Simulation summary

[r2SCAN on HSE06 geometries] 4H-SiC, C_Si-Mg_Si pair, 4H polytype, charge -1, spin 1/2, on the quasi-cubic site of Si and the quasi-cubic site of Si, about C1 symmetry, nucleus: C with 1 C at 1.57 Å, 2 Si at 1.92 to 1.93 Å and 1 Mg at 2.26 Å, with the most spin: Voronoi spin population of the atom = 0.596 electrons
[r2SCAN on HSE06 geometries] zinc blende GaP (F-43m, #216), Ga_P center, charge 0, spin 1, about C3v symmetry, nucleus: Ga with 4 Ga at 2.35 to 2.50 Å, part of the defect and with the most spin (remark: the ground state is unsure): Voronoi spin population of the atom = 0.514 electrons